Simulation summary

[r2SCAN meta-GGA] Ag2Ga in P-62m, (30-32) surface: E_surf = 0.83 J/m^2